Crystal & Case & Functional & Remark & Result \\
\hline
SiF4 adsorbed on H-terminated Si(111), with one H on each top Si atom & coverage 0.87 per nm², intact & ωB97M-V//r2SCAN+rVV10 & not checked against measurements & binding energy to the surface (negative if bound) -0.18 eV \\
Si(nPr)Cl3 adsorbed on amorphous SiO2 with 4.1 Si-CH3 per nm² & coverage 0.69 per nm², intact & RPBE-D3//r2SCAN+rVV10 & not checked against measurements; one small patch, and a learned potential made the glass & binding energy to the surface (negative if bound) -0.58 eV \\
MgCp2 adsorbed on hydroxylated monoclinic HfO2(-111), with 2.3 terminal OH, 2.3 bridging OH and 2.3 H2O per nm² & coverage 0.76 per nm², intact & RPBE-D3//r2SCAN+rVV10 & not checked against measurements; partly dissociated, with a bond stretched by over 18%; a bond of the surface opens & binding energy to the surface (negative if bound) -1.17 eV \\
O2 adsorbed on Ru(0001) precovered with 1.3 chd per nm² & 1.59 nm² cell, chd: 1,3-cyclohexadiene & rev-vdW-DF2 & this method missed its lab check on clean surfaces; an adsorbed state may be short-lived; the search may have missed a lower arrangement of the layer & ΔE_ads (negative for stable adsorption) -2.35 eV \\